First-principles data

Within PBEsol on r2SCAN+rVV10 geometries, an unsupported 10-cation-layer ZrO2 (100) slab cleaved from the tetragonal P42/nmc phase (indexed on a 3.6 × 3.6 × 5.2 Å cell, bare) (remark: not checked against measurements; it may have no barrier to the lower form; only metastable) is found to have an E_surf (mean of both faces) of 1.52 J/m2, a relative energy with the bulk monoclinic (P21/c) phase set to zero of 434.6 meV per cation and an absolute vacuum-level difference between the two surfaces of 0.00 eV. a slab model of the monoclinic HfO2 (-101) surface (P21/c, free-standing, 8 cation layers) (with 1 × (3 O replaced by 2 N) on each face per 35 Å² cell) was studied in r2SCAN on r2SCAN+rVV10 geometries (remark: not checked against measurements), where its E_surf (mean of both faces, relative to the crystal and free NH3 and H2O at 0 K) equals 3.71 J/m2, its ΔE vs. bulk m-phase (P21/c) and free NH3 and H2O at 0 K equals 1002.9 meV per cation, its formation energy from the clean slab per 2 N substituted for 3 O (NH3 consumed, H2O released, negative if exothermic) equals 4.525 eV and its absolute vacuum-level difference between the two surfaces equals 0.00 eV. a free-standing (011) film of 8 cation layers cut from polar orthorhombic (Pca21) Hf0.5Zr0.5O2 (polar axis c, Hf and Zr in alternate planes, with 1 × (F⁻ added on the positive face and H⁺ added on the negative face) per 37 Å² cell) was studied in one-shot HSE06 on r2SCAN+rVV10 orbitals and geometries (remark: not checked against measurements), where its E_surf (mean of both faces, relative to the crystal and free HF at 0 K) equals 0.95 J/m2, its excess energy over the bulk monoclinic (P21/c) polymorph and free HF molecules at 0 K equals 345.2 meV per cation and its E_rel of the parent crystal (reference: bulk monoclinic P21/c) equals 66.1 meV per cation. a freestanding (001)-oriented rutile TiO2 (P42/mnm) film 7 cation layers thick (bare) was studied in HSE06 on r2SCAN+rVV10 geometries (remark: not checked against measurements), where its E_surf (mean of both faces) equals 1.59 J/m2 and its absolute vacuum-level difference between the two surfaces equals 0.00 eV. a (1 0 1)-oriented copper dialuminide surface (space group I4/mcm) (outer planes as cut: Cu/Al/Al/Cu at depths of 0.0/0.3/1.5/1.9 Å, axes: 6.0 × 6.0 × 4.9 Å) was studied in rev-vdW-DF2 (remark: not checked against measurements), where its E_surf (at mid-range chemical potentials) equals 1.70 J/m2, its E_surf (Al-poor limit) equals 1.68 J/m2 and its E_surf (Al-rich limit) equals 1.72 J/m2. Within HSE06 on r2SCAN+rVV10 geometries, a β-Ga2O3(100) slab in vacuum (3 cation layers, bulk space group C2/m) (indexed on a 12.2 × 3.0 × 5.8 Å cell, bare) (remark: not checked against measurements) is found to have an E_surf (mean of both faces) of 0.78 J/m2, an energy relative to the bulk β (C2/m) phase of 285.9 meV per cation and an absolute vacuum-level difference between the two surfaces of 2.20 eV. The (110) surface of Mo3Si (space group Pm-3n) (outer planes as cut: Mo2/Mo2/Si2/Mo2 at depths of 0.0/0.9/1.7/2.6 Å) was studied in rev-vdW-DF2 (remark: not checked against measurements), where its E_surf (at mid-range chemical potentials) equals 3.54 J/m2, its E_surf (Si-poor limit) equals 3.50 J/m2 and its E_surf (Si-rich limit) equals 3.57 J/m2.